HfTh2Te6 (R-3, no. 148) was studied in HSE06, where its calculated band gap equals 1.38 eV.

AlBiBa2O6 (P-3m1, no. 164) was studied in HSE06, where its calculated band gap equals 2.22 eV.

Within HSE06, Hf15NiO32 (P1, no. 1) is found to have a calculated band gap of 2.39 eV.

RbGaSi2S6 (P1) was studied in HSE06, where its calculated band gap equals 4.35 eV.

Within r²SCAN, KRh2HgPb5 (I4/mcm) is found to have a calculated band gap of 0.00 eV.

ScSbO4 (P2/c) was studied in r2SCAN+rVV10, where its calculated band gap equals 3.68 eV.

Within HSE06+D3, CsAl3Sb2Te2 (P42/mmc) is found to have a calculated band gap of 1.70 eV.

Within HSE06, MoTeO6 (Pc, no. 7) is found to have a calculated band gap of 3.04 eV.

Al3YTe6 (P2/m, no. 10) was studied in HSE06, where its calculated band gap equals 1.46 eV.

ThBaAs2 (P63/mmc, no. 194) was studied in an optimally tuned hybrid with spin-orbit coupling, where its calculated band gap equals 0.82 eV.

Bi2Sr2O5 (Pnma, no. 62) was studied in HSE06, where its calculated band gap equals 3.26 eV.

CdPbS2 (R-3m, no. 166) was studied in DD-r2SCANH with spin-orbit coupling, where its calculated band gap equals 1.45 eV.

B5C6N5 (Cc, no. 9) was studied in HSE06, where its calculated band gap equals 1.10 eV.

CdY4AgNa3F18 (P3, no. 143) was studied in HSE06, where its calculated band gap equals 5.69 eV.

Al2SbAs (P3m1, no. 156) was studied in G0W0 with spin-orbit coupling, where its calculated band gap equals 1.14 eV.

Within DD-r2SCANH, LiNO3 (lithium nitrate) (R-3c, no. 167) is found to have a calculated band gap of 7.89 eV.